Q: What does MGGAC give for Al2 La1 Sc1(110) surface [P4/mmm, no. 123] (5.0 Å film)?
A: The calculated band gap is 0.00 eV.